DFT results

Formula	Space group	Method	Remark	Formation energy [eV/atom]
Mg4HgS5	R-3m	vdW-DF	doubtful: it includes the strain energy of another functional's geometry	-1.35
Ba3MgTa2Se9	P-3m1, no. 164	HSE06	-	-1.41
Cs2Te5	C2/m, no. 12	HSE06	-	-0.63
Hg4SeS	R-3m, no. 166	PBEsol	-	-0.02
MoB3	R-3m	PBEsol	-	-0.34
PbReF6	R-3m, no. 166	SevenNet-0 (machine-learned potential)	-	-2.07
NbBSe	R-3m, no. 166	MACE-MPA-0 (machine-learned potential)	doubtful: it includes the strain energy of another functional's geometry	-0.87
PtPd2Tl	P4/mmm, no. 123	HSE06	doubtful: it includes the strain energy of another functional's geometry	-0.30
Tl2InBr4Cl	I4mm, no. 107	r2SCAN	-	-1.13
Rb2LaInO4	P2/m	r2SCAN	-	-2.26
Sn3Si4C3	R3m, no. 160	SCAN+rVV10	doubtful: it includes the strain energy of another functional's geometry	0.63
TiNiCu2	F-43m, no. 216	SCAN	doubtful: it includes the strain energy of another functional's geometry	-0.18